Computed values

RbMnTe2 in I-4m2, -1.5% biaxial strain in the (001) plane by LDA (remark: doubtful) -> strain energy per atom 0.287 meV atom⁻¹